Calculated properties

Task: estimate the PBEsol result for Ti on the Si site at the Σ9 (221)[1-10] symmetric tilt GB in CaF₂-type CoSi2 (areal solute density 0.79 atoms/nm²) (remark: not checked against measurements).
Answer: segregation energy relative to the equivalent site in bulk CoSi2 (negative if bound), most stable site -1.39 eV